First-principles data

Formula, Symmetry, System, Theory, Remark, Result
SiC, P3m1, "+3% biaxial strain in (112̄0), no Poisson relaxation", BEEF-vdW, -, ΔE vs. the undeformed cell 30.87 meV/atom; mean biaxial stress (tension positive) 14.94 GPa
PtBa₃O₄, I4/mmm, -, PET-MAD-S 1.6 (machine-learned potential), -, lowest Γ-point phonon frequency excluding acoustic modes (imaginary reported as negative) -29.31 cm-1
Ca₂NaAsO, P4/mmm, using the NaCa₂SbO cell parameters, mBEEF, -, computed lowest direct band-gap energy E_dir 1.614 eV
AgY₂Mg, P4mm, -, LAK, -, volume per atom 27 Å³/atom
WRu2Pt, P4/mmm, -, SevenNet-0 (machine-learned potential), -, G_VRH 83.41 GPa; VRH Young's modulus 230.6 GPa; single-crystal elastic constant C11 419.7 GPa; single-crystal elastic constant C12 274.8 GPa; single-crystal elastic constant C13 300.5 GPa; single-crystal elastic constant C33 353.6 GPa
ZnHg₂PbTe₂S₂, Pmm2, -, DFT (r2SCAN), -, highest Γ-point phonon frequency of the simulation cell 241.4 cm-1
InCd₂Pt, P4/mmm, -, DFT (PBEsol), -, average DOS within approximately ±0.2 eV of the Fermi level 0.303 states/eV per atom; average Fermi velocity 10.85 10⁵ m/s; G_VRH 21.21 GPa; VRH Young's modulus 59.76 GPa; single-crystal elastic constant C11 139.7 GPa; single-crystal elastic constant C12 102.2 GPa
Sn₄S₂SeTe, P4mm, using the Pb₄S₂SeTe cell parameters, LAK, -, computed lowest direct band-gap energy E_dir 0.626 eV
ThSe₂Cl₂, C2/m, -, MACE-MPA-0 (machine-learned potential), doubtful: it includes the strain energy of another functional's geometry, formation energy -1.7 eV atom⁻¹
PdNb, Pmma, -, DFT (r2SCAN), -, volume per atom 16 Å³/atom
Ga₂BaSiN₄, I4̄2m, -, DFT (PBEsol), -, compression modulus 145 GPa
HfScSbO₆, P312, -, DFT (r2SCAN), -, lowest Γ-point phonon frequency excluding acoustic modes (imaginary reported as negative) 71.33 cm-1; direction-averaged optical dielectric constant 4.212; n∞ (orientational average) 2.052; refractive index difference ne − no -0.156
Fe₂CrCSn, P4/mmm, +3% strain applied along the [001] axis, hybrid DFT (HSE06), doubtful, volume per atom 15 Å³/atom
V₄Si₃Ge, R3, -, DFT (LDA), -, volume per atom 13 Å³/atom
Sn₃BaTe₄, Cmmm, -, DFT (r2SCAN), -, formation energy -0.7 eV atom⁻¹
V₂CIn, P6₃/mmc, -, hybrid DFT (HSE06), -, formation energy -0.5 eV atom⁻¹